First-principles data

## a-Ga-Zn-O (cation ratio Ga:Zn = 1:1), O atom (neighbours Ga at 1.87 Å (which has 4 O), Ga at 1.89 Å (4 O), Zn at 1.90 Å (4 O); 2.84 Å from the defect) at an O vacancy holding one H (charge +1; as H on metal; the missing O was bonded to 3 Ga; nearest metals Ga at 1.7 Å, Ga at 2.0 Å, Ga at 2.7 Å, Zn at 3.2 Å and Zn at 3.2 Å)
r2SCAN meta-GGA results
remark: not checked against measurements; a learned potential made the glass; without the cell's charged background, about 0.2 eV higher per unit of positive charge; with the core hole its sign may differ
initial-state O 1s core-level shift (CLS) from the mean O binding energy in the defect-free film: -0.04 eV
O 1s BE shift (initial state only, same atom, defective minus pristine): -0.31 eV

## amorphous InGaZnO4 with a low mass density of 4.75 g cm⁻³, O atom (neighbours Ga at 1.82 Å (which has 4 O), In at 2.19 Å (5 O), In at 2.22 Å (5 O)), pristine, quenched model 4
r2SCAN meta-GGA results
remark: not checked against measurements; a learned potential made the glass
initial-state O 1s core-level shift (CLS) from the mean O binding energy in the defect-free film: -0.42 eV

## amorphous phase of In-Ga-Zn-O with 2:1:1 cation stoichiometry, O atom (bonded to 2 In and 1 Ga; 2.83 Å from the defect) at an O vacancy holding one H (charge -1; as H on metal; the missing O was bonded to 1 In and 2 Ga; nearest metals Ga at 1.9 Å, In at 2.0 Å, Ga at 2.7 Å, Zn at 3.1 Å and Zn at 3.3 Å)
r2SCAN meta-GGA results
remark: not checked against measurements; a learned potential made the glass; it may ionize in a larger cell; metals trap two of the electrons, and in HSE06 such forms are almost never as stable as charge +1; without the cell's charged background, about 0.2 eV higher per unit of positive charge; with the core hole its sign may differ
initial-state O 1s core-level shift (CLS) from the mean O binding energy in the defect-free film: 0.23 eV
O 1s BE shift (initial state only, same atom, defective minus pristine): -0.08 eV

## amorphous In-Ga-Zn oxide (In:Ga:Zn = 1:2:1), O atom (bonded to 1 In, 1 Ga and 1 Zn; 2.72 Å from the defect) at interstitial H (charge -1; as H on metal; nearest metals Zn at 1.7 Å, In at 2.0 Å, In at 2.6 Å, Zn at 3.0 Å and Ga at 3.1 Å)
r2SCAN meta-GGA results
remark: not checked against measurements; a learned potential made the glass; usually not the lowest form at this charge; without the cell's charged background, about 0.2 eV higher per unit of positive charge; with the core hole its sign may differ
initial-state O 1s core-level shift (CLS) from the mean O binding energy in the defect-free film: -0.44 eV
O 1s BE shift (initial state only, same atom, defective minus pristine): -0.06 eV

## a-Ga-Zn-O (cation ratio Ga:Zn = 1:2), O atom (bonded to 3 Ga; 3.67 Å from the defect) at interstitial H (charge -1; as a hydroxyl; nearest metals Ga at 2.3 Å, Ga at 2.5 Å, Ga at 2.6 Å, Zn at 3.1 Å and Zn at 3.1 Å)
r2SCAN meta-GGA results
remark: not checked against measurements; a learned potential made the glass; metals trap two of the electrons, and in HSE06 such forms are almost never as stable as charge +1; without the cell's charged background, about 0.2 eV higher per unit of positive charge; with the core hole its sign may differ
initial-state O 1s core-level shift (CLS) from the mean O binding energy in the defect-free film: -0.06 eV
O 1s BE shift (initial state only, same atom, defective minus pristine): -0.03 eV

## amorphous phase of In-Ga-Zn-O with 3:1:1 cation stoichiometry, O atom (bonded to 3 In; 3.52 Å from the defect) at an O vacancy (charge 0; the missing O was bonded to 3 In and 1 Ga; nearest metals In at 2.1 Å, In at 2.1 Å, Ga at 2.2 Å, In at 2.4 Å and In at 2.6 Å)
r2SCAN meta-GGA results
remark: not checked against measurements; a learned potential made the glass; it may ionize in a larger cell; with the core hole its sign may differ
initial-state O 1s core-level shift (CLS) from the mean O binding energy in the defect-free film: -0.45 eV
O 1s BE shift (initial state only, same atom, defective minus pristine): 0.03 eV

## a-In-Zn-O (cation ratio In:Zn = 1:3), O atom (bonded to 3 In and 1 Zn; 3.40 Å from the defect) at interstitial H (charge -1; as a hydroxyl; nearest metals Zn at 2.3 Å, Zn at 2.5 Å, Zn at 2.6 Å, In at 2.7 Å and Zn at 3.0 Å)
r2SCAN meta-GGA results
remark: not checked against measurements; a learned potential made the glass; it may ionize in a larger cell; metals trap two of the electrons, and in HSE06 such forms are almost never as stable as charge +1; without the cell's charged background, about 0.2 eV higher per unit of positive charge; with the core hole its sign may differ
initial-state O 1s core-level shift (CLS) from the mean O binding energy in the defect-free film: 0.01 eV
O 1s BE shift (initial state only, same atom, defective minus pristine): -0.01 eV

## amorphous phase of In-Ga-Zn-O with 1:3:6 cation stoichiometry, O atom (bonded to 1 In and 3 Zn; 3.30 Å from the defect) at an O vacancy (charge 0; the missing O was bonded to 2 Ga and 1 Zn; nearest metals Ga at 1.3 Å, Ga at 1.7 Å, Zn at 2.3 Å, Ga at 3.1 Å and Zn at 3.1 Å)
r2SCAN meta-GGA results
remark: not checked against measurements; a learned potential made the glass; with the core hole its sign may differ
initial-state O 1s core-level shift (CLS) from the mean O binding energy in the defect-free film: 0.22 eV
O 1s BE shift (initial state only, same atom, defective minus pristine): 0.09 eV